First-principles data

crystal & space group & case & method & remark & density of states within about 0.2 eV of the Fermi level [states/eV per atom] \\
\hline
TiZrSe4 & P2/m & (100) in-plane biaxial strain of +3% & LDA & doubtful: the average over energy may be far from the value at the Fermi level itself, and can even change the other way & 0.278 \\